formula & space group & method & result \\
\hline
Ni2Ir & No. 62 & r2SCAN meta-GGA & calculated Eg^SOC 0.00 eV \\
Mg4Co2In5 & No. 10 & r2SCAN meta-GGA & DOS at EF 0.41 per eV per atom \\
BaRhPd2Ga4 & No. 166 & r2SCAN meta-GGA & intensity reflection coefficient at 450 nm 32 %; intensity reflection coefficient at 550 nm 51 %; intensity reflection coefficient at 633 nm 59 %; intensity reflection coefficient at 650 nm 59 % \\
SrLaNi2Sn4 & No. 38 & r2SCAN meta-GGA & unscreened intraband plasma energy 4.08 eV; smallest eigenvalue of the unscreened plasma frequency tensor 3.18 eV; lowest plasmon energy 13.27 eV; percentage of solar radiation absorbed by an opaque slab 48 %; luminous transmittance of a 10 nm thick film 32 %; width of the hyperbolic region 0.00 eV \\
Sr2YBiO6 & Pn-3 & r2SCAN meta-GGA & electric field gradient Vzz at O 7.85 ×10²¹ V/m²; (Vxx − Vyy)/Vzz at the O site 0.27; O NQCC (absolute value) 4.86 MHz; highest nuclear quadrupole resonance frequency of oxygen 1.44 MHz \\
Ba3LaO4 & No. 12 & r2SCAN meta-GGA & electron occupation of the 5p subshell per barium atom 5.8; normalized first moment of the occupied Ba 5p projected density of states about EF -14.10 eV; electron occupation of the 5d subshell per lanthanum atom 1.4; normalized first moment of the occupied La 5d projected density of states about EF -4.18 eV; electron occupation of the 4f subshell per lanthanum atom 0.2; normalized first moment of the occupied La 4f projected density of states about EF -4.08 eV \\
Na3CmF8 & I4/mmm & r2SCAN meta-GGA & width of the hyperbolic region 0.31 eV; mean imaginary part of the interband dielectric function from 800 to 2500 nm 1.8 \\
MnFePt2 & No. 65 & r2SCAN meta-GGA & PDOS(EF) of manganese 3d orbitals per eV per atom of Mn 0.22; PDOS(EF) of iron 3d orbitals per eV per atom of Fe 0.93; PDOS(EF) of platinum 5d orbitals per eV per atom of Pt 0.24 \\